Calculated properties

Within rev-vdW-DF2 on r2SCAN+rVV10 geometries, one Sn atom on free-standing monolayer 1H-MoS2 with O in place of both S atoms of one column (remark: the same calculation in r2SCAN+rVV10 missed its lab check) is found to have a depth of the deepest binding site below the free-atom energy (positive if bound) of 1.42 eV, a transition-state energy relative to the isolated atom, for passage through the sheet of 4.02 eV, an energy at the most stable site relative to an adatom on the pristine sheet of -0.21 eV and a relative energy of the pass-through transition state (zero: adatom on pristine sheet) of 5.23 eV. Within rev-vdW-DF2 on r2SCAN+rVV10 geometries, one Ca atom on free-standing graphene with a six-atom hole (one ring) (remark: the same calculation in r2SCAN+rVV10 missed its lab check) is found to have a depth of the deepest binding site below the free-atom energy (positive if bound) of 7.08 eV and an energy at the most stable site relative to an adatom on the pristine sheet of -6.17 eV. one W atom on free-standing pristine monolayer h-BN was studied in RPBE on r2SCAN+rVV10 geometries (remark: the same calculation in r2SCAN+rVV10 missed its lab check), where its depth of the deepest binding site below the free-atom energy (positive if bound) equals -0.12 eV and its transition-state energy relative to the isolated atom, for passage through the sheet equals 3.89 eV. An interstitial carbon atom paired with a substitutional fluorine atom on the copper site in cubic Cu (copper) in Fm3̄m, no. 225 (108-site supercell, 3.44 Å apart, sharing no host neighbours, C beside 6 Cu) was studied in r2SCAN (remark: not checked against measurements), where its E_bind (> 0 attractive, < 0 repulsive) equals 0.240 eV. Al adatom on suspended graphene with a 5-7 tilt grain boundary (misorientation angle 21.8°) was studied in RPBE on r2SCAN+rVV10 geometries (remark: the same calculation in r2SCAN+rVV10 missed its lab check), where its depth of the deepest binding site below the free-atom energy (positive if bound) equals 1.39 eV, its transition-state energy relative to the isolated atom, for passage through the sheet equals 3.76 eV, its energy at the most stable site relative to an adatom on the pristine sheet equals -0.74 eV and its relative energy of the pass-through transition state (zero: adatom on pristine sheet) equals 4.41 eV. Within r2SCAN, the substitutional In-Pt pair (both on Ag sites) in cubic Ag (silver) in Fm3̄m, no. 225 (108-site supercell, 4.14 Å apart, on lattice sites 4.11 Å apart, sharing 4 host neighbours) (remark: this method missed its lab check on indium's pairs in Cu and Ag; may not be converged with the k-mesh) is found to have an E_bind (> 0 attractive, < 0 repulsive) of -0.040 eV. one Pb atom on unsupported monolayer h-BN with a four-atom pore (one B and its three neighbours missing) was studied in rev-vdW-DF2 on r2SCAN+rVV10 geometries (remark: the same calculation in r2SCAN+rVV10 missed its lab check), where its depth of the deepest binding site below the free-atom energy (positive if bound) equals 1.03 eV and its energy at the most stable site relative to an adatom on the pristine sheet equals -0.54 eV. Within r2SCAN+rVV10, a single Mn atom on free-standing graphene with a V_C monovacancy, 6% biaxial tensile strain (remark: this method missed its lab check) is found to have a depth of the deepest binding site below the free-atom energy (positive if bound) of 6.77 eV, a transition-state energy relative to the isolated atom, for passage through the sheet of -5.90 eV, a formation energy at the most stable site, referenced to bulk Mn of -3.31 eV, a transition-state energy for passing through the sheet, relative to bulk Mn of -2.45 eV, an energy at the most stable site relative to an adatom on the pristine sheet of -5.88 eV and a relative energy of the pass-through transition state (zero: adatom on pristine sheet) of -5.01 eV. a single F atom interacting with a perfect free-standing monolayer of 1H-WS₂ was studied in RPBE-D3(0) on r2SCAN+rVV10 geometries (remark: barely checked against measurements), where its E(host) + E(free atom) − E(host + atom) at the lowest-energy site equals 1.40 eV and its energy relative to ½ F2 (at its deepest site) equals -0.42 eV. isolated Hf atom on defective free-standing ML 1H-NbS₂ (one V_S, upper S sublayer) was studied in RPBE on rev-vdW-DF2 geometries (remark: the same calculation in r2SCAN+rVV10 missed its lab check; a site away from the opening is lower), where its depth of the deepest binding site below the free-atom energy (positive if bound) equals 6.28 eV and its energy at the most stable site relative to an adatom on the pristine sheet equals 0.60 eV. one Ta atom on suspended single-layer 1H-MoS₂ with two vertically aligned S vacancies, one per face was studied in rev-vdW-DF2 on r2SCAN+rVV10 geometries (remark: the same calculation in r2SCAN+rVV10 missed its lab check), where its depth of the deepest binding site below the free-atom energy (positive if bound) equals 6.42 eV, its transition-state energy relative to the isolated atom, for passage through the sheet equals -2.82 eV, its energy at the most stable site relative to an adatom on the pristine sheet equals -3.26 eV and its relative energy of the pass-through transition state (zero: adatom on pristine sheet) equals 0.35 eV. isolated Cu atom on a suspended pristine 1H-MoSe₂ monolayer was studied in r2SCAN+rVV10 (remark: this method missed its lab check), where its depth of the deepest binding site below the free-atom energy (positive if bound) equals 1.62 eV, its transition-state energy relative to the isolated atom, for passage through the sheet equals 0.42 eV, its formation energy at the most stable site, referenced to bulk Cu equals 2.52 eV and its transition-state energy for passing through the sheet, relative to bulk Cu equals 4.56 eV. one Cd adatom on unsupported graphene with a double vacancy whose 4 dangling bonds are each capped by one H was studied in RPBE on r2SCAN+rVV10 geometries (remark: the same calculation in r2SCAN+rVV10 missed its lab check), where its depth of the deepest binding site below the free-atom energy (positive if bound) equals -0.14 eV, its transition-state energy relative to the isolated atom, for passage through the sheet equals 4.38 eV, its energy at the most stable site relative to an adatom on the pristine sheet equals 0.02 eV and its relative energy of the pass-through transition state (zero: adatom on pristine sheet) equals 4.26 eV. one Ir atom on free-standing monolayer h-BN with a single B vacancy, at 6% biaxial tension was studied in RPBE on r2SCAN+rVV10 geometries (remark: the same calculation in r2SCAN+rVV10 missed its lab check), where its depth of the deepest binding site below the free-atom energy (positive if bound) equals 8.72 eV, its transition-state energy relative to the isolated atom, for passage through the sheet equals -7.85 eV, its energy at the most stable site relative to an adatom on the pristine sheet equals -7.76 eV and its relative energy of the pass-through transition state (zero: adatom on pristine sheet) equals -6.89 eV. Within rev-vdW-DF2 on r2SCAN+rVV10 geometries, one Pb atom on free-standing monolayer 1H-WS2 with two S vacancies, one in each face and as close as they can be (remark: the same calculation in r2SCAN+rVV10 missed its lab check) is found to have a depth of the deepest binding site below the free-atom energy (positive if bound) of 2.70 eV, a transition-state energy relative to the isolated atom, for passage through the sheet of 2.89 eV, an energy at the most stable site relative to an adatom on the pristine sheet of -1.71 eV and a relative energy of the pass-through transition state (zero: adatom on pristine sheet) of 3.88 eV. A pair of substitutional platinum atoms on the Ni sublattice of orthorhombic NiSi (nickel monosilicide) in Pnma, no. 62 (MnP type structure, 96-site supercell, 2.82 Å apart, on lattice sites 2.69 Å apart, sharing 2 host neighbours) was studied in r2SCAN (remark: not checked against measurements), where its E_bind (> 0 attractive, < 0 repulsive) equals -0.028 eV. Within RPBE on r2SCAN+rVV10 geometries, single Cr atom on freestanding monolayer 1H-WS₂ with an O_S substitutional defect in the upper face (remark: the same calculation in r2SCAN+rVV10 missed its lab check) is found to have a depth of the deepest binding site below the free-atom energy (positive if bound) of 0.52 eV and an energy at the most stable site relative to an adatom on the pristine sheet of 0.03 eV. Within HSE06+rVV10 on r2SCAN+rVV10 geometries, one Hf atom on suspended single-layer 1H-MoS₂ with two vertically aligned S vacancies, one per face (remark: the same calculation in r2SCAN+rVV10 missed its lab check) is found to have a depth of the deepest binding site below the free-atom energy (positive if bound) of 6.78 eV, a transition-state energy relative to the isolated atom, for passage through the sheet of -3.20 eV, an energy at the most stable site relative to an adatom on the pristine sheet of -4.14 eV and a relative energy of the pass-through transition state (zero: adatom on pristine sheet) of -0.57 eV. Within rev-vdW-DF2 on r2SCAN+rVV10 geometries, one Ru atom on free-standing graphene with a six-atom hole (one ring) (remark: the same calculation in r2SCAN+rVV10 missed its lab check) is found to have a depth of the deepest binding site below the free-atom energy (positive if bound) of 8.33 eV and an energy at the most stable site relative to an adatom on the pristine sheet of -6.51 eV. single Sb atom on S-deficient freestanding monolayer 1H-MoS₂, two neighbouring S atoms removed from the top surface was studied in RPBE on r2SCAN+rVV10 geometries (remark: the same calculation in r2SCAN+rVV10 missed its lab check), where its depth of the deepest binding site below the free-atom energy (positive if bound) equals 2.38 eV, its transition-state energy relative to the isolated atom, for passage through the sheet equals 3.68 eV, its energy at the most stable site relative to an adatom on the pristine sheet equals -2.58 eV and its relative energy of the pass-through transition state (zero: adatom on pristine sheet) equals 3.48 eV. Within HSE06+rVV10 on r2SCAN+rVV10 geometries, single Co atom on unsupported 1H-phase MoTe₂ monolayer with one Mo atom removed (remark: the same calculation in r2SCAN+rVV10 missed its lab check) is found to have a depth of the deepest binding site below the free-atom energy (positive if bound) of 5.69 eV and an energy at the most stable site relative to an adatom on the pristine sheet of -4.45 eV. The Ru_Al-H_i pair in cubic Al (aluminum) in Fm3̄m, no. 225 (108-site supercell, 3.34 Å apart, sharing 3 host neighbours, H beside 6 Al) was studied in RPBE on rescaled r2SCAN geometries (remark: not checked against measurements; takes r2SCAN's k-mesh correction, which is too large for this functional), where its E_bind (> 0 attractive, < 0 repulsive) equals -0.079 eV. Within r2SCAN+rVV10, one Co atom on free-standing pristine monolayer 1T-HfSe2 (remark: this method missed its lab check) is found to have a depth of the deepest binding site below the free-atom energy (positive if bound) of 3.58 eV, a transition-state energy relative to the isolated atom, for passage through the sheet of -1.69 eV, a formation energy at the most stable site, referenced to bulk Co of 1.32 eV and a transition-state energy for passing through the sheet, relative to bulk Co of 3.20 eV. Within rev-vdW-DF2 on r2SCAN+rVV10 geometries, isolated K atom on a suspended pristine 1H-MoTe₂ monolayer (remark: the same calculation in r2SCAN+rVV10 missed its lab check) is found to have a depth of the deepest binding site below the free-atom energy (positive if bound) of 1.20 eV and a transition-state energy relative to the isolated atom, for passage through the sheet of 4.17 eV.